Computed values

TlLiCd3O4 (Cm) was studied in PBEsol, where its volume equals 15.0 Å³ per atom.